Simulation summary

## pristine (001) facet of C54-type TiSi<sub>2</sub>, surface Ti atom (bonded to H and 8 Si, and to C and Al of the adsorbate; 0.1 Å above the adsorbate-free surface's top heavy atom) beside reacted AlMe2Cl (inserted into a surface bond), coverage 0.64 per nm²
r²SCAN+rVV10 results
remark: the thin slab distorts; the surface is metastable, as it has a lower form; other products may be lower
Ti–H bond length: 2.16 Å
minimum bond distance r<sub>min</sub>(Ti–Si): 2.54 Å
longest Ti–Si bond length: 2.92 Å
Ti–C(ads) bond length: 2.60 Å
Ti–Al(ads) bond length: 2.89 Å

## bare TiN (100) substrate, surface Ti atom (bonded to H and 5 N; 0.1 Å below the adsorbate-free surface's top heavy atom; one of 2 alike) beside intact adsorbed SiH4, coverage 0.86 per nm²
r²SCAN+rVV10 results
Ti–H bond length: 1.95 Å
minimum bond distance r<sub>min</sub>(Ti–N): 2.03 Å
longest Ti–N bond length: 2.21 Å